PBE0-D3(BJ)/SMD//B3LYP-D4 with 12 explicit outer waters gives the solution-phase exchange [TaF(OH)5]⁻ + HF ⇄ [TaF2(OH)4]⁻ + H2O (solvent: water) (remark: not checked against measurements, and ωB97M-V/SMD's mean absolute error on binding constants is 1.8 log units) a log K_eq at 25 °C of 6.6. PBE0-D3(BJ)/SMD//B3LYP-D4 with 12 explicit outer waters predicts that the aqueous equilibrium [HfF2(OH)2(H2O)2] + HF ⇌ [HfF3(OH)(H2O)2] + H2O (remark: not checked against measurements, and ωB97M-V/SMD's mean absolute error on binding constants is 1.8 log units) has a log K_eq at 25 °C of 9.3. r2SCAN-D4/SMD//B3LYP-D4 with no outer waters predicts that the solution-phase exchange [TeOF(OH)4]⁻ + HF ⇄ [TeOF2(OH)3]⁻ + H2O (solvent: water) (remark: not checked against measurements, and ωB97M-V/SMD's mean absolute error on binding constants is 8.1 log units) has a log K_eq at 25 °C of 5.3. r2SCAN-D4/SMD//B3LYP-D4 with no outer waters gives the reaction of [TaO(OH)3(H2O)2] with C3H4O4 in water to give [Ta(C3H2O4)(OH)3(H2O)] and 2 H2O (ligand, in any protonation state: malonate) (remark: not checked against measurements, and ωB97M-V/SMD's mean absolute error on binding constants is 8.1 log units) a log K_eq at 25 °C of 9.1.